Simulation summary

## Ni3Pt4Al2 (space group C2/m)
r²SCAN results
ρλ product along the least favorable axis: 16.1 ×10⁻¹⁶ Ω m²
spin polarization of the current: 59 %